{"formula": "GeSi5", "sg": "Imm2", "case": "+2% uniaxial strain along [001]", "xc": "GFN1-xTB (tight binding)", "strain-induced change in total energy [meV/atom]": 2.430, "axial stress under uniaxial loading (tensile positive) [GPa]": 1.768}
{"formula": "zinc-blende cadmium monosulfide", "sg": "F-43m", "case": "(111)-plane biaxial strain: +1.5%", "xc": "SevenNet-l3i5 (machine-learned potential)", "strain-induced change in total energy [meV/atom]": 3.107, "average in-plane normal stress (+ tensile, − compressive) [GPa]": 1.262}
{"formula": "rhombohedral BiNaO2", "sg": "R-3m", "case": "(10-10)-plane biaxial strain: +1.5%", "xc": "SevenNet-0+D3(BJ) (machine-learned potential)", "strain-induced change in total energy [meV/atom]": 2.522, "average in-plane normal stress (+ tensile, − compressive) [GPa]": 1.753}
{"formula": "2H-WSe2", "sg": "P63/mmc", "case": "-1% biaxial strain in the (0001) plane", "xc": "LDA", "strain-induced change in total energy [meV/atom]": 3.121, "average in-plane normal stress (+ tensile, − compressive) [GPa]": -2.556}
{"formula": "CoNi3Si8", "sg": "P4/mmm", "case": "+1% biaxial strain in the (001) plane", "xc": "PET-OMAD-S (machine-learned potential)", "strain-induced change in total energy [meV/atom]": 1.740, "average in-plane normal stress (+ tensile, − compressive) [GPa]": 2.151}
{"formula": "cubic BaSrTi2O6 (BST 50/50)", "sg": "Fm-3m", "case": "(110)-plane biaxial strain: +1.2%", "xc": "CHGNet 0.3.0 (machine-learned potential)", "strain-induced change in total energy [meV/atom]": 3.254, "average in-plane normal stress (+ tensile, − compressive) [GPa]": 3.387}
{"formula": "rhombohedral GaB12C2", "sg": "R-3m", "case": "uniaxial strain ∥ [0001]: -1.2%", "xc": "MACE-MPA-0 (machine-learned potential)", "strain-induced change in total energy [meV/atom]": 1.516, "axial stress under uniaxial loading (tensile positive) [GPa]": -5.232}
{"formula": "trigonal Al2AsP", "sg": "P3m1", "case": "(10-10)-plane biaxial strain: +3%", "xc": "PBE+D3", "strain-induced change in total energy [meV/atom]": 19.05, "average in-plane normal stress (+ tensile, − compressive) [GPa]": 4.497}